beta-Si3N4 [P63/m], interstitial Au, charge -2, spin 1/2, about Cs symmetry, nucleus: Si with 4 N at 1.68 to 1.74 Å, 5.54 Å from the atom with the most spin / HSE (remark: this charge is never the stable one; the isotropic part lacks core polarization) / ²⁹Si principal hyperfine coupling constant (smallest in magnitude): -18.6 MHz / intermediate-magnitude principal value of the ²⁹Si hyperfine tensor: -18.6 MHz / silicon-29 hyperfine interaction along the principal axis of strongest coupling: -21.8 MHz
c-silicon, substitutional Cu atom (Cu_Si), charge +1, spin 1, about C3v symmetry, nucleus: Si with 4 Si at 2.36 Å, 7.7 Å from the atom with the most spin, mean of 6 alike / HSE (remark: the ground state is unsure; the isotropic part lacks core polarization) / ²⁹Si principal hyperfine coupling constant (smallest in magnitude): -0.97 MHz / intermediate-magnitude principal value of the ²⁹Si hyperfine tensor: -1.10 MHz / silicon-29 hyperfine interaction along the principal axis of strongest coupling: -3.98 MHz
4H-SiC [P63mc], As on Si's site next to interstitial N, 4H polytype, charge +1, spin 1/2, on the quasi-cubic site of Si, about C1 symmetry, nucleus: Si with 4 C at 1.80 to 1.88 Å, 1.8 Å from the atom with the most spin / HSE (remark: the isotropic part lacks core polarization) / ²⁹Si principal hyperfine coupling constant (smallest in magnitude): 30.3 MHz / intermediate-magnitude principal value of the ²⁹Si hyperfine tensor: 31.0 MHz / silicon-29 hyperfine interaction along the principal axis of strongest coupling: 33.9 MHz
alpha-quartz silica, Ga substitutional on Si (Ga_Si), charge +1, spin 1, about C1 symmetry, nucleus: Si with 4 O at 1.58 to 1.69 Å, 1.69 Å from the atom with the most spin, the lower in isotropic coupling's size of 2 such / HSE (remark: HSE06, which gave the structure, may spread the hole too far; the isotropic part lacks core polarization) / ²⁹Si principal hyperfine coupling constant (smallest in magnitude): 14.2 MHz / intermediate-magnitude principal value of the ²⁹Si hyperfine tensor: 14.7 MHz / silicon-29 hyperfine interaction along the principal axis of strongest coupling: 15.6 MHz
zinc blende SiGe [#216], vacancy–H complex (V_Si–H_i), an ordered alloy, charge 0, spin 1/2, about Cs symmetry, nucleus: Si with 4 Ge at 2.40 to 2.41 Å, 6.08 Å from the atom with the most spin, mean of 2 alike / HSE (remark: the isotropic part lacks core polarization) / ²⁹Si principal hyperfine coupling constant (smallest in magnitude): -9.33 MHz / intermediate-magnitude principal value of the ²⁹Si hyperfine tensor: -9.84 MHz / silicon-29 hyperfine interaction along the principal axis of strongest coupling: -16.9 MHz
hafnium silicate [#141], N–vacancy complex (N_O–V_O), charge 0, spin 1/2, about Cs symmetry, nucleus: Si with 1 N at 1.63 Å and 2 O at 1.64 Å, with the most spin / HSE (remark: this charge is never the stable one; the isotropic part lacks core polarization) / ²⁹Si principal hyperfine coupling constant (smallest in magnitude): -249 MHz / intermediate-magnitude principal value of the ²⁹Si hyperfine tensor: -251 MHz / silicon-29 hyperfine interaction along the principal axis of strongest coupling: -359 MHz
wurtzite gallium nitride [#186], Si–vacancy complex (Si_Ga–V_Ga), charge -1, spin 1/2, about C1 symmetry, nucleus: Si with 4 N at 1.69 to 1.81 Å, part of the defect, 5.15 Å from the atom with the most spin / HSE (remark: the isotropic part lacks core polarization) / ²⁹Si principal hyperfine coupling constant (smallest in magnitude): -0.07 MHz / intermediate-magnitude principal value of the ²⁹Si hyperfine tensor: -0.13 MHz / silicon-29 hyperfine interaction along the principal axis of strongest coupling: -0.47 MHz
disilicon dinitride oxide [#36], O–vacancy complex (O_N–V_Si), charge 0, spin 1/2, about C1 symmetry, nucleus: Si with 2 O at 1.66 to 1.78 Å and 3 N at 1.81 to 1.94 Å, part of the defect, 1.93 Å from the atom with the most spin / HSE (remark: the isotropic part lacks core polarization) / ²⁹Si principal hyperfine coupling constant (smallest in magnitude): 9.02 MHz / intermediate-magnitude principal value of the ²⁹Si hyperfine tensor: 11.5 MHz / silicon-29 hyperfine interaction along the principal axis of strongest coupling: 12.6 MHz
ZrSiO4 [I41/amd], vacancy of Zr, charge +1, spin 1/2, about C1 symmetry, nucleus: Si with 4 O at 1.62 to 1.63 Å, 3.47 Å from the atom with the most spin / HSE (remark: the state is in doubt; the isotropic part lacks core polarization) / ²⁹Si principal hyperfine coupling constant (smallest in magnitude): 0.18 MHz / intermediate-magnitude principal value of the ²⁹Si hyperfine tensor: 1.28 MHz / silicon-29 hyperfine interaction along the principal axis of strongest coupling: 1.33 MHz